Simulation summary

compound & space group & system & functional & remark & result \\
\hline
Si2CGe & Pmn21 & - & PET-OMat-S (machine-learned potential) & - & mean atomic volume 15.1 Å3/atom \\
rhombohedral Ti$_2$NP & #160 & - & PBEsol & - & DOS within ~0.2 eV of E$_F$ 0.132 states/eV per atom; VRH shear modulus G 147.3 GPa; Young's modulus (Voigt–Reuss–Hill average) 358.6 GPa; elastic stiffness coefficient c$_{11}$ 365.4 GPa; elastic stiffness coefficient c$_{12}$ 97.92 GPa; elastic stiffness coefficient c$_{13}$ 143.8 GPa \\
Gd3CsNa2S6 & C2/m & - & PBEsol & - & heat of formation -1.83 eV/atom \\
orthorhombic Ni$_2$PtAl$_3$ intermetallic & #65 & lattice parameters set to Ni$_2$CuAl$_3$ values & HSE06 & - & calculated band gap 0.00 eV \\
LaLuCu2O2Se2 & P4mm & - & r²SCAN & - & hole conductivity effective mass (directional harmonic mean) 0.620 mₑ \\
trigonal CsNa$_2$ScP$_2$O$_8$ & #164 & - & r²SCAN+D3(BJ)-ATM & - & mean atomic volume 13.5 Å3/atom \\
rhombohedral In$_4$S$_3$ (indium sulfide) & #166 & - & PBEsol & - & calculated band gap 0.00 eV \\
tetragonal LaAg$_2$Ga$_2$ intermetallic & #139 & - & HSE12s & - & bulk modulus B$_0$ 76 GPa \\
triclinic NbS$_2$IBr & #2 & - & HSE06+D3(BJ) & - & electron effective mass m* 0.97 mₑ \\
rhombohedral WRu$_3$Si$_4$ (tungsten ruthenium silicide) & #146 & - & HSE06 & - & elastic stiffness coefficient c$_{33}$ 482.0 GPa; elastic stiffness coefficient c$_{44}$ 80.29 GPa; polycrystalline Poisson's ratio ν (Hill average) 0.297; longitudinal wave speed c$_L$ in a polycrystal 6.413 km s⁻¹; v$_t$ (polycrystal) 3.444 km s⁻¹; Debye characteristic temperature from elastic data 484.5 K \\
Gd3KNa2S6 & C2/m & - & r²SCAN & - & frequency of the lowest Γ-point optical mode (negative values denote imaginary frequencies) 77.06 1/cm \\
Cd3In2GaP3Se3 & Cm & at 2 GPa & HSE06 & - & mean atomic volume 25.3 Å3/atom \\
orthorhombic WMoRu$_5$Cu intermetallic & #38 & lattice parameters set to WMoRu$_5$Ag values & r²SCAN & - & DOS within ~0.2 eV of E$_F$ 0.794 states/eV per atom \\
tetragonal In$_2$Ga$_3$P$_5$ (indium gallium phosphide) & #119 & - & PBEsol & without LO-TO splitting & highest optical phonon frequency at Γ 364 1/cm \\
chalcopyrite MgSnP$_2$ & - & - & PET-OMAD-S (machine-learned potential) & - & elastic stiffness coefficient c$_{44}$ 36.63 GPa; maximum phonon frequency at Γ (simulation cell) 357.1 1/cm; polycrystalline Poisson's ratio ν (Hill average) 0.307; longitudinal wave speed c$_L$ in a polycrystal 5.192 km s⁻¹; v$_t$ (polycrystal) 2.739 km s⁻¹; Debye characteristic temperature from elastic data 312.5 K \\
hexagonal InGaYP$_3$ (indium gallium yttrium phosphide) & #186 & - & GAM & - & electron effective mass m* 0.13 mₑ \\